TiAlN2 in I41/amd, Ni on Al's site, an ordered alloy by PBEsol on r²SCAN geometries (remark: not checked against measurements) => solution energy of Ni relative to bulk Ni and bulk Al 3.16 eV
Ni3Si in Pm-3m, #221, interstitial carbon atom (C_i), preferred site, C with 6 Ni nearest neighbors, CH4 as C source and H2 as by-product by r²SCAN+rVV10 on rescaled r²SCAN geometries (remark: not checked against measurements) => solution energy without ZPE correction 2.81 eV, ZPE-corrected solution energy (ZPE from r2SCAN) 2.28 eV
MoSi2 in I4/mmm, #139, copper on the molybdenum site (Cu_Mo) by PBEsol on r²SCAN geometries (remark: not checked against measurements; may not be converged with the cell's size) => solution energy of Cu relative to bulk Cu and bulk Mo 3.20 eV
Mo2N in I41/amd, interstitial Al by r2SCAN (remark: not checked against measurements; the host's order may not be its lowest; the perfect host can distort, which makes this less sure; a lower, rearranged form of the interstitial may be missing; a lower, disordered structure isn't counted; it pushes an atom of N off its site) => solution energy of Al relative to bulk Al 5.10 eV
an extra Zn atom in organosilicate glass (SiCOH) with CH2 as a quarter of its bridges, charge +1, Fermi level at mid-gap, mean over cells' lowest sites by r2SCAN (remark: not checked against measurements; the glass is a bond-switching model) => solution energy relative to bulk Zn 2.74 eV, E_sol (ref. free Zn atom) 1.26 eV
an extra Mo atom in amorphous Ga2O3, charge +3, Fermi level at mid-gap, mean over cells' lowest sites by HSE06 on r²SCAN geometries (remark: not checked against measurements; a learned potential made the glass; an electronic state is unsure) => E_sol (ref. free Mo atom) -8.13 eV
H-free a-SiO_xC_y with 9 at.% C (cell composition Si42C10O64), one triplet O2 molecule, at the minimum-energy site of one simulation cell, centre 3.04 Å from the closest atom of the guest-free glass, closest contact O···O = 3.04 Å by rev-vdW-DF2 on r²SCAN+rVV10 geometries (remark: not checked against measurements; the glass is a bond-switching model; the search can miss sites where the gas takes an electron or reacts) => E_sol (vs. free gas, < 0 if bound) -0.25 eV
amorphous Si2N2O with one added Co atom, q = +1, EF = Eg/2 above the VBM, average of the lowest-energy sites of all cells by PBEsol on r²SCAN geometries (remark: not checked against measurements; a learned potential made the glass; the guest binds to a flaw of the glass in some cells) => solution energy relative to bulk Co 2.68 eV, E_sol (ref. free Co atom) -3.14 eV
porous organosilicate glass (SiCOH) with two methyl groups to three Si (modelled as Si27C18O45H54), one HCl molecule, at one cell's lowest site, centred 3.08 Å from the nearest atom of the undisturbed glass, closest contact H to O 1.89 Å by rev-vdW-DF2 on r²SCAN+rVV10 geometries (remark: not checked against measurements; the glass is a bond-switching model) => E_sol (vs. free gas, < 0 if bound) -0.43 eV
amorphous Si2N2O with one added Ru atom, q = -1, EF = Eg/2 above the VBM, average of the lowest-energy sites of all cells by PBEsol on r²SCAN geometries (remark: not checked against measurements; a learned potential made the glass; the guest binds to a flaw of the glass in some cells; the glass settled further in some cells) => solution energy relative to bulk Ru 2.71 eV, E_sol (ref. free Ru atom) -5.06 eV
an extra Mn atom in amorphous SiO2, charge +3, Fermi level at mid-gap, mean over cells' lowest sites by PBEsol on r²SCAN geometries (remark: not checked against measurements; a learned potential made the glass) => solution energy relative to bulk Mn 7.09 eV, E_sol (ref. free Mn atom) 2.54 eV
amorphous SiO2 with one added Ge atom, q = +2, EF = Eg/2 above the VBM, average of the lowest-energy sites of all cells by PBEsol on r²SCAN geometries (remark: not checked against measurements; a learned potential made the glass) => solution energy relative to bulk Ge 3.57 eV, E_sol (ref. free Ge atom) -0.58 eV
Si4O5N2 in the amorphous state, one H2O molecule, lowest-energy site in one cell, centered 2.82 Å from the nearest atom of the pristine glass, shortest contact H–O 2.04 Å by rev-vdW-DF2 on r²SCAN+rVV10 geometries (remark: not checked against measurements; a learned potential made the glass; for the intact gas, which may also react with the glass) => E_sol (vs. free gas, < 0 if bound) -0.51 eV
an extra Cu atom in amorphous Ta3N5, charge +1, Fermi level at mid-gap, mean over cells' lowest sites by r²SCAN+rVV10 on r²SCAN geometries (remark: not checked against measurements; a learned potential made the glass) => solution energy relative to bulk Cu -0.64 eV, E_sol (ref. free Cu atom) -4.78 eV
WN in Pm-3m, #221, lithium on the tungsten site (Li_W) by r2SCAN (remark: not checked against measurements) => solution energy of Li relative to bulk Li and bulk W 1.56 eV
an extra Cd atom in fluorosilicate glass (SiOF) with 7% F, charge +2, Fermi level at mid-gap, mean over cells' lowest sites by r²SCAN+rVV10 on r²SCAN geometries (remark: not checked against measurements; the glass is a bond-switching model) => solution energy relative to bulk Cd 2.91 eV, E_sol (ref. free Cd atom) 1.58 eV